SiF3-Ge(GeH3)3 + H2O (aq), TS3 of Si-Ge cleavage, SiGe cluster model, 3 further explicit waters, in pure water, associative path; at this point: H transfer
functional: ωB97M-V/SMD//B3LYP-D4
intrinsic atomic orbital partial charge on the central silicon atom: 2.13 e
IAO partial charge of the leaving germanium atom: -0.33 e

third transition state in the aqueous cleavage of the Si-H bond of Si(CH3)3-H (a cluster model of hydrogen-rich SiC or SiCO) by F⁻, 3 further explicit waters, etchant at 1 mol/L, associative path; at this point: H transfer
functional: ωB97M-V/SMD//B3LYP-D4
intrinsic atomic orbital partial charge on the central silicon atom: 1.65 e
IAO partial charge of the leaving hydrogen atom: -0.48 e

fourth transition state in the aqueous cleavage of the Si-Si bond of SiF3-SiH2OH (a cluster model of silicon) by HF2⁻, 3 further explicit waters, etchant at 1 mol/L, associative path; at this point: Si-O forms
functional: ωB97M-V/SMD//B3LYP-D4
intrinsic atomic orbital partial charge on the central silicon atom: 2.09 e
IAO partial charge of the leaving silicon atom: 0.14 e
Wiberg bond order of the Si–O bond being formed: 0.05

third transition state (TS3) in the aqueous cleavage of the Si-Si bond of Si(SiH3)F2-SiH3, a cluster model of silicon, by OH⁻, 6 further explicit waters, etchant at 1 mol/L, associative path; at this point: 2 H transfers
functional: ωB97M-V/SMD//B3LYP-D4
intrinsic atomic orbital partial charge on the central silicon atom: 1.62 e
IAO partial charge of the leaving silicon atom: -0.26 e